First-principles data

| crystal | case | theory | remark | largest displacement of a host atom [Å] | strain energy of the host lattice [eV] |
|---|---|---|---|---|---|
| transition state for diffusion of Cl into the Si/Ti-terminated C54-TiSi2(131) surface | axes a < b < c, 1.4 Cl atoms/nm², between its most stable site on the surface and that 2.15 to 4.3 Å deep | rev-vdW-DF2 | the saddle leads to a state with a displaced host atom | 1.63 | 4.34 |